DFT results

At the HSE06 ΔSCF on r2SCAN geometries level, a Mg dopant on a Si site neighboring a Sn dopant on a Si site in α-quartz silicon(IV) oxide in P3221 (charge -2, atom: Mg with 4 O at 1.87 to 1.93 Å, part of the defect) (remark: such values missed their lab check, which had only other elements; the frozen core may make Mg's shifts 10 to 20% too large) shows a core-level Mg 2p binding-energy shift (relative to Mg on Si's site at charge -2) of 0.17 eV.

At the r2SCAN ΔSCF level, a Sn dopant on a Mg site in periclase (magnesium monoxide) (charge 0, atom: Mg with 6 O at 1.97 to 2.12 Å, 4.3 Å from the defect) (remark: such values missed their lab check, which had only other elements; the frozen core may make Mg's shifts 10 to 20% too large) shows a core-level Mg 2p binding-energy shift (relative to the perfect crystal) of -0.34 eV, an initial-state part of the Mg 2p shift (relative to the perfect crystal) of -0.24 eV and a final-state (screening) part of the Mg 2p shift (relative to the perfect crystal) of -0.10 eV.

At the PBEsol ΔSCF on r2SCAN geometries level, a Mg dopant on a Si site neighboring the O interstitial in β-trisilicon tetranitride (charge -2, atom: Mg with 4 N at 1.94 to 2.02 Å and 1 O at 2.04 Å, part of the defect) (remark: such values missed their lab check, which had only other elements; the frozen core may make Mg's shifts 10 to 20% too large) shows a core-level Mg 2p binding-energy shift (relative to Mg on Si's site at charge -2) of 0.21 eV.